{"compound": "intermetallic YScPdCu", "space_group": "Amm2", "method": "r2SCAN meta-GGA", "electron-phonon coupling strength λ": 0.351, "electronic mean free path at T = 300 K [nm]": 6.001}